First-principles data

formula	space group	case	method	remark	result
amorphous ZrO2	-	reaction Zr-O + H2S → Zr-SH + H-O of one molecule with one Zr-O bond, at one 2.18 Å bond picked as typical, with the attacked Zr bonded to 7 O, and the leaving O to 3 Zr at angles of 102° and 103° to the bond	r2SCAN+rVV10	not checked against measurements; a learned potential made the glass; other bonds change too; the search is unsure in glasses with a metal	reactant complex energy with respect to the isolated molecule and the empty glass 3.49 eV
initially bare Si0.5Ge0.5(100), with buckled dimers (p(2×2)), after adsorbing 19.6 O per nm²	-	removal of one surface atom as Si(g), 1.23 nm² cell	rev-vdW-DF2//r2SCAN+rVV10	not checked against measurements; a rebuilt layer, which a real surface needn't reach; an upper bound; one random arrangement of the alloy	energy required for removal at the least strongly held site found, any ligands being taken from the surface 7.98 eV
P_S in free-standing monolayer 2H-WS2 under 2% biaxial compressive strain	-	-	dielectric-dependent range-separated hybrid r2SCAN	-	thermodynamically stable charge state with the Fermi level at mid-gap -1 e; upper limit of the stable charge-state range 0.00 e; most negative thermodynamically stable charge -1 e
zirconium diboride (ZrB2)	P6/mmm	Pt_B defect	r2SCAN	not checked against measurements; may not be converged with the cell's size	Pt impurity formation energy, referenced to bulk Pt and bulk B 3.49 eV
AlN(10-10) with 1 ML of OH on Al and 1 ML of H on N (1 ML = one per top-layer atom of that element)	-	Cl atom (bonded to Si; one of 4 alike) of intact adsorbed SiCl4, coverage 1.08 per nm²	r2SCAN ΔSCF on r2SCAN+rVV10 geometries	not checked against measurements; the surface is metastable, as it has a lower form; at best metastable, as a reacted form is lower	Cl 2p3/2 binding energy shift relative to Cl bonded to Si in gas-phase SiCl4 -3.56 eV; Cl 2p3/2 BE shift, initial-state part (reference: Cl bonded to Si in gas-phase SiCl4) -2.40 eV; final-state relaxation contribution to the Cl 2p3/2 chemical shift from chlorine bonded to silicon in the free SiCl4 molecule -1.16 eV
Cu-site La in amorphous Cu50Zr50	-	mean over sites	r2SCAN	not checked against measurements; a learned potential made the glass; some hops differ from the host atom's; only 1 site gave a value; sites were chosen for an easy hop of the host's atom	binding energy with an adjacent copper vacancy, positive when binding is favorable -0.17 eV
titanium nitride (TiN)	Fm-3m	solute Sn atoms, rich limits set by the pure elements or spontaneous vacancies, ignoring other compounds	r2SCAN	not checked against measurements	Ti-rich equilibrium activation enthalpy of interstitial diffusion, with its most stable site as the zero of energy 11.04 eV; N-rich equilibrium activation enthalpy of interstitial diffusion, with its most stable site as the zero of energy 13.25 eV
In2O3 with an amorphous structure	-	O atom (bonded to 4 In; 2.76 Å from the defect) at an O vacancy holding two H (charge 0; as two H on metals; the missing O was bonded to 4 In; nearest metals In at 2.0 Å, In at 2.2 Å, In at 2.3 Å, In at 2.4 Å and In at 3.3 Å)	LAK on r2SCAN geometries	such values missed their lab check; a learned potential made the glass	¹⁷O QCC (C_Q) 1.29 MHz
amorphous-phase WO3	-	reaction W-O + H2 → W-H + H-O of one molecule with one W-O bond, at one 1.69 Å bond picked as typical, with the attacked W bonded to 5 O, and the leaving O to 1 W	r2SCAN+rVV10	this method missed its lab check on reaction energies; a learned potential made the glass; its cells are open ones, with large voids; the search is unsure in glasses with a metal; reducing the cations instead may be far more favourable; the attacked bond doesn't fully break	ΔrE relative to the infinitely separated molecule and glass, negative if exoergic 0.90 eV
antimony adatom on osmium (0001)	-	-	RPBE	not checked against measurements	E_ads (vs. isolated atom, negative = bound) -4.034 eV
hydroxylated anatase TiO2(001), with 4.7 terminal OH per nm²	-	Ti atom (in F2HOTi; bonded to 2 F and O, and to 2 O of the surface) of the adsorbed product of the step O-TiF3* + H2O → O-TiF2(OH)* + HF (earlier: TiF4 binds at O-H and loses F as HF), coverage 0.78 per nm²	HSE06 ΔSCF on r2SCAN+rVV10 geometries	not checked against measurements; the real surface's full reconstruction is left out; the product may have lower forms; less sure, as electrons probably drifted into a level that the hole pulls down; less sure for a transition metal in a compound	titanium 2p3/2 core-electron binding energy shift (ΔCEBE) from Ti bonded to 4 F in gaseous TiF4 -3.51 eV
rock-salt magnesium oxide	-	N_O–Na_Mg, charge -1, spin 1/2, about C4v symmetry, nucleus: Mg with 5 O at 2.05 to 2.11 Å and 1 N at 2.10 Å, 2.1 Å from the atom with the most spin	DD-PBE0 on HSE06 geometries	the isotropic part lacks core polarization	²⁵Mg Fermi contact term a_iso -13.6 MHz; anisotropic ²⁵Mg hyperfine coupling constant b (A∥ = a + 2b) -2.70 MHz
Al(CH3)3* ⟶ Al(CH3)2* + CH3* on Al/Sc-terminated Al3Sc(111) with a Cp areal density of 3.0 per nm²	-	2.03 nm² cell	r2SCAN+rVV10//rev-vdW-DF2	the same calculation in rev-vdW-DF2 missed its lab check on clean surfaces' barriers; the surface itself rearranges; may include a further rebuilding of the surface	activation energy (Ea) relative to the adsorbed reactant state 0.63 eV; ETS − E(separately adsorbed products) 1.11 eV; saddle-point energy with respect to the gaseous reactant 0.03 eV
vanadium nitride (VN)	P-6m2	vacancy-mediated migration of Li, on V's site, paired with a vacancy of V	PBEsol on r2SCAN geometries	not checked against measurements; a structure wasn't relaxed in its final electronic state	Eb(solute–vacancy), with Eb > 0 for attraction 0.41 eV
yttrium (Y)	P63/mmc	mode I cleavage on (10-10), cut between atomic planes 2.13 Å apart	r2SCAN	a lower, probably false magnetic state was set aside	normal traction Tn at rigid opening δ = 0.15 Å 3.30 GPa; normal traction Tn at rigid opening δ = 0.3 Å 5.58 GPa; normal traction Tn at rigid opening δ = 0.45 Å 7.01 GPa; normal traction Tn at rigid opening δ = 0.6 Å 7.93 GPa; normal traction Tn at rigid opening δ = 0.8 Å 8.70 GPa; normal traction Tn at rigid opening δ = 1.05 Å 9.05 GPa
the aqueous cleavage of the Si-N bond of Si(NH2)2-NH in the ring Si(NH2)2NH(SiH2NH)3 (a cluster model of silicon nitride) by HF2⁻	-	3 further explicit waters, etchant at 1 mol/L, associative path	ωB97M-V/SMD//B3LYP-D4	this method missed its lab check	Gibbs free energy of association of the separated reactants into the reactant complex at 25 °C 19.0 kJ mol⁻¹; ΔG_TS1 relative to the sum of the isolated reactants (Si–F bond making, T = 25 °C) 39.4 kJ mol⁻¹; free energy of intermediate 1 (adduct) at 25 °C with respect to the separated reactants -24.3 kJ mol⁻¹; free energy at 25 °C of the second activated complex (2 hydrogen transfers) relative to the sum of the individual reactant free energies 39.9 kJ mol⁻¹; Gibbs energy ΔG of the 2nd intermediate (addition complex) relative to the infinitely separated reactants at 25 °C 22.7 kJ mol⁻¹; G(TS3, Si-N breaking) − ΣG(isolated reactants) at 25 °C 25.9 kJ mol⁻¹
amorphous-phase As2Se3	-	reaction As-As + HCl → As-Cl + H-As of one molecule with one As-As bond, at one 2.48 Å bond picked as typical, with the attacked As bonded to 2 Se and 1 As, and the leaving As to 2 Se and 1 As at angles of 97° and 102° to the bond	r2SCAN+rVV10	not checked against measurements; a learned potential made the glass	reactant complex energy with respect to the isolated molecule and the empty glass -0.20 eV
gaseous P(SMe)2	-	name: bis(methanethiolato)phosphorus	ωB97M-V//ωB97X-D3(BJ)	not checked against measurements	adiabatic ionization potential 6.68 eV
wurtzite ZnO with Cd on 25% of the cation sites	-	(0001) film at -3% biaxial strain, one quasi-random Zn36Cd12O48 cell	r2SCAN	the same calculation in r2SCAN+rVV10 missed its lab check	basal-plane high-frequency permittivity ε∞,11, 3 ∥ c 4.96; optical dielectric constant along the c-axis 5.18
amorphous SiO2 with 4.1 OH per nm²	-	band of the bend of OH bonded to Si (mixed with the motion of the slab's own bonds; the lower in wavenumber of 2 such; one mode per cell) at the reacting site before the step O-H* + SiPh(OMe)3 → O-SiPh(OMe)2* + MeOH, 1.5 nm² cell	PBEsol	not checked against measurements; one small patch, and a learned potential made the glass; less sure, as it couples to atoms that were held; rough, from few k-points	total in-plane IR intensity per cell (both components added) 380 km/mol
amorphous InGaZnO4 with 6.9 OH groups/nm²	-	Ti atom (in C6H14O2Ti; bonded to 2 O, and to 2 O of the surface) of the adsorbed product of the step O-H* + O-Ti(OiPr)3* → (O)2Ti(OiPr)2* + iPrOH (earlier: Ti(OiPr)4 binds at O-H and loses OiPr as iPrOH), coverage 0.86 per nm²	r2SCAN+rVV10	one small patch, and a learned potential made the glass; the surface is metastable, as it has a lower form; the product may have lower forms	distance from Ti to its nearest bonded O neighbour 1.81 Å; max. Ti-O bond distance 1.85 Å; shortest Ti–O_surf bond distance 1.79 Å; maximum Ti–O bond distance to the substrate 1.81 Å; height h above the top non-H atom of the adsorbate-free slab 0.6 Å
corundum (alumina)	-	Ga_Al–La_Al, charge -1, spin 1/2, about C1 symmetry, nucleus: La with 10 O at 2.13 to 3.04 Å, part of the defect, 3.31 Å from the atom with the most spin	HSE06	this charge is never the stable one; the isotropic part lacks core polarization	principal ¹³⁹La hyperfine coupling of smallest magnitude 11.4 MHz; principal ¹³⁹La hyperfine coupling of second-largest magnitude 12.0 MHz; lanthanum-139 principal hyperfine constant Azz (largest in magnitude) 13.6 MHz
monoclinic HfO2(001) slab supported on non-crystalline SiO2	-	O atom (bonded to 3 Si at 1.77 to 1.88 Å; 2.2 Å from the defect's centre; 2.6 Å into the amorphous SiO2 from the interface) at an O vacancy (charge +2; 4.6 Å into the amorphous SiO2 from the interface) in a stack	HSE06 ΔSCF	atoms' shifts narrowly missed their lab check; one small model of the interface; includes this model's interface dipole	O 1s CLS vs. the average BE in the defect-free m-HfO2 interior 4.53 eV
amorphous-phase Si4O5N2	-	reaction Si-O + H2 → Si-H + H-O of one molecule with one Si-O bond, at one 1.63 Å bond picked as typical, with the attacked Si bonded to 2 O and 2 N, and the leaving O to 2 Si at an angle of 152° to the bond	r2SCAN+rVV10	a learned potential made the glass	zero-point correction ΔE_ZPE for the intact molecule adjacent to the bond before reaction (vs. isolated molecule and pristine glass) 0.03 eV; change in zero-point energy on reaction (from the free molecule and the empty glass) 0.28 eV